Calculated properties

| Crystal | System | Method | Remark | Result |
|---|---|---|---|---|
| otherwise H-covered Si(001)-2×1 | reaction GeCl2(g) → GeCl2* (addition to dangling bonds; the Ge atom bridges the two sites) at the two atoms of one dimer (bare Si and bare Si), 2.36 nm² cell | transition-state theory on HSE06-D3(BJ)//r2SCAN+rVV10 | r2SCAN+rVV10 missed its lab check on barriers; a barrierless path may exist; a lower path may exist | log10[k(400 °C)/s⁻¹], starting from the adsorbed state 2.0; log10[k(600 °C)/s⁻¹], starting from the adsorbed state 4.5; log10[k(800 °C)/s⁻¹], starting from the adsorbed state 6.0; log10[k(1000 °C)/s⁻¹], starting from the adsorbed state 7.1 |
| hydroxylated α-cristobalite SiO2(101) with 4.9 single silanols per nm² | etch step (*O)2SiF2 + HF(g) + H2O(g) → (*O)SiF3 + *OH + H2O(g) (HF breaking the Si-O back bond, with H2O as the proton's relay; once the site has reacted with 1 HF), simulation cell with a 1.63 nm² cross-section parallel to the surface | transition-state theory on ωB97M-V//r2SCAN+rVV10 | r2SCAN+rVV10 missed its lab check on barriers; the products lie above the transition state; the saddle may be that of another motion | log10 of the kinetic constant in s⁻¹ for the adsorbed molecule passing over the barrier at 25 °C -0.5; log10 of the kinetic constant in s⁻¹ for the adsorbed molecule passing over the barrier at 250 °C 5.2; log10 of the kinetic constant in s⁻¹ for the adsorbed molecule passing over the barrier at 600 °C 8.2 |
| otherwise H-passivated Si(001)-2×1 surface with rebonded SB steps | reaction PH3(g) → PH2* + H* (dissociative adsorption) at two neighbouring rebonded atoms at a step's foot (bare Ge and bare Ge), cell cross-section 4.73 nm² parallel to the surface | transition-state theory on RPBE//r2SCAN+rVV10 | r2SCAN+rVV10 missed its lab check on barriers | log10[k(400 °C)/s⁻¹], starting from the adsorbed state 10.6; log10[k(600 °C)/s⁻¹], starting from the adsorbed state 10.9; log10[k(800 °C)/s⁻¹], starting from the adsorbed state 11.2; log10[k(1000 °C)/s⁻¹], starting from the adsorbed state 11.4 |